First-principles data

PBE+D4 predicts that AuCu2I3 [P3m1] (+2.4% [11-20] uniaxial strain, lateral dimensions fixed) has a reciprocal of the direction-averaged inverse hole effective mass of 0.312 m0, an energy relative to the unstrained structure of 2.909 meV per atom and a tension-positive uniaxial stress of 1.237 GPa.
r²SCAN gives KBiTi2O6 [Pmm2] (at the lattice parameters of KBiHf2O6) (remark: doubtful) a reciprocal of the direction-averaged inverse hole effective mass of 2.051 m0.
GGA-PBE predicts that ordered Na0.5Li0.5Ta0.5Nb0.5O3 [C2] has a reciprocal of the direction-averaged inverse hole effective mass of 2.063 m0.
GGA-PBEsol predicts that GeHf2N4 [R3m] has a reciprocal of the direction-averaged inverse hole effective mass of 0.847 m0.
r²SCAN gives InLu3O6 [Pm] (remark: doubtful) a reciprocal of the direction-averaged inverse hole effective mass of 1.402 m0.
WC gives Pb5HgS6 [P-6m2] (remark: doubtful: the gap is so narrow that the bands may be inverted) a reciprocal of the direction-averaged inverse hole effective mass of 0.258 m0.
GGA-PBE predicts that MgZnO2 [Pm] (-2% biaxial strain in the (010) plane) has a reciprocal of the direction-averaged inverse hole effective mass of 0.965 m0, an energy relative to the unstrained structure of 5.402 meV per atom and a mean in-plane stress σ∥ (positive = tensile) of -3.215 GPa.
GGA-PBEsol gives ordered Zr0.8Hf0.2O2 [Immm] (at p = 12 GPa) (remark: doubtful) a reciprocal of the direction-averaged inverse hole effective mass of 0.696 m0.